DFT results

near-interfacial O_i defect in the a-HfO2/single-layer MoS2 heterostructure, 0.1 Å into the monolayer MoS2 from interface 1, bonded to 1 S at charge 0, bonded to 1 H + 1 Hf at charge -2 by r²SCAN+rVV10 (remark: one site in one model; a metastable level in HSE06; the same calculation in HSE06 missed its lab check) => (0/-1) charge transition level above the VBM of monolayer MoS2 1.71 eV
O vacancy near the a-Al2O3/monolayer-MoS2 interface, within a-Al2O3, 2.8 Å beyond interface 2, first shell of 3 Al by HSE06+D3(BJ) (remark: one site in one model; one charge is only metastable; a nearby site is lower; a lower state of another sort isn't counted; includes a wider rearrangement of the stack; a lower structure may be missing; this method missed its lab check) => (+2/+1) charge transition level above the VBM of monolayer MoS2 2.43 eV, (+2/+1) defect level below EC of 1L MoS2 -0.31 eV, +2/+1 trap level above the valence band edge of amorphous Al2O3 3.43 eV, EC − Et (+2/+1, a-Al2O3) 2.01 eV